compound  symmetry  system  theory  remark  magnetization M [μB per atom]
Sc6Cr2InS3  C2/m  -  LDA  not the ground state  0.6
Fe3CoSn8  P422  -  PBEsol  doubtful  0.1
MgScAgNi  F-43m  on the lattice of MgScPdNi  r2SCAN+rVV10  -  0.0
PtCo4Pd  P2/m  -  r2SCAN  -  1.4
ScMnFe4  F-43m  -  HSE06  -  2.4
HfVN2  I41/amd  -  r2SCAN  not the ground state  0.6
D019 Fe3Ga  -  +1.6% uniaxial strain along [0001]  HSE06  -  2.2
Cd2MnS3  P63mc  +1% biaxial strain in the (11-20) plane  HSE06  not the ground state  0.8
LuTi2Co3  P4/mmm  -  MS-PBEl  -  0.4
TiNiCo5  P4/mmm  on the lattice of TiNiPt5  AM05  doubtful  1.1
NbAgCo2Ni2  Imm2  -  PBEsol+SOC  -  0.2
Cu2NiPbO4  P2/m  -  PBEsol+U  not the ground state  0.2
Zn2VO4  C2/m  -  HISS  -  0.1
manganese aluminum  Pm-3m  +1.6% biaxial strain in the (110) plane  rSCAN  -  1.7
Pr2Zn2Al4SiGe  Amm2  -  PBEsol  -  0.5
MgDyAlPb2  P3m1  -  LDA (VWN)  -  0.9
TiVS4  P2/m  -  AM05+SOC  -  0.1
Mn2Ge  P63/mmc  -  PBEsol+SOC  -  1.8
BaRuPb2O6  R-3  -  revTPSS  -  0.2
Cs2MoF5  P4/mmm  -  PBEsol  not the ground state  0.4
CoF3  R-3c  -  r2SCAN+rVV10  -  1.0
MoCo5  P-62m  -  optB88-vdW  -  0.6
MnAu2Ga  Fm-3m  +2.4% uniaxial strain along [110]  PBEsol+SOC  -  1.0
CoPtF6  R-3  +1.6% biaxial strain in the (10-10) plane, other dimensions held  PBEsol  -  0.4